DFT results

crystal; space group; system; theory; remark; result
14H-silicon carbide; -; electrons; HSE06+SOC; -; "Seebeck coefficient at 300 K (doping 1e+18 per cm³) -480 μV/K; Seebeck coefficient at 300 K (doping 1e+19 per cm³) -283 μV/K; Seebeck coefficient at 300 K (doping 1e+20 per cm³) -108 μV/K; Seebeck coefficient at 300 K (doping 1e+21 per cm³) -32 μV/K"
Ba(OH)2 (barium hydroxide); P21/c, monoclinic; holes; r²SCAN+SOC; The holes are so heavy that they may hop rather than move in bands, which the calculation assumes; Seebeck coefficient at 300 K (doping 1e+21 per cm³) 109 μV/K
CuHg2GaTe4; I-42m, tetragonal; holes; HSE06+SOC; -; "Seebeck coefficient at 300 K (doping 1e+18 per cm³) 331 μV/K; Seebeck coefficient at 300 K (doping 1e+19 per cm³) 186 μV/K; Seebeck coefficient at 300 K (doping 1e+20 per cm³) 91 μV/K; Seebeck coefficient at 300 K (doping 1e+21 per cm³) 25 μV/K"
La2ScInO6; P21/c, monoclinic; holes; r²SCAN+SOC; -; Seebeck coefficient at 300 K (doping 1e+21 per cm³) 96 μV/K
CdS (cadmium sulfide); P63mc, hexagonal; electrons; r²SCAN+SOC; -; Seebeck coefficient at 300 K (doping 1e+20 per cm³) -26 μV/K
SnAs4Te7; P-3m1, trigonal; electrons; HSE06+SOC; -; Seebeck coefficient at 300 K (doping 1e+21 per cm³) -45 μV/K
Cu2AuSbS4; I-42m, tetragonal; holes; HSE06+SOC; -; "Seebeck coefficient at 300 K (doping 1e+18 per cm³) 464 μV/K; Seebeck coefficient at 300 K (doping 1e+19 per cm³) 283 μV/K; Seebeck coefficient at 300 K (doping 1e+20 per cm³) 152 μV/K; Seebeck coefficient at 300 K (doping 1e+21 per cm³) 57 μV/K"
Ba2LaAg5S6; C2/m, monoclinic; electrons; r²SCAN+SOC; -; Seebeck coefficient at 300 K (doping 1e+21 per cm³) -19 μV/K